DFT results

bixbyite (Ia-3) In2O3 with a hydroxylated (111) face carrying bridging OH at an areal density of 3.4 nm⁻², surface O atom (bonded to 4 In; 2.2 Å below the surface's top heavy atom; one of 3 alike)
functional: r2SCAN+rVV10
minimum O–In bond length: 2.07 Å
maximum bond distance r_max(O–In): 2.33 Å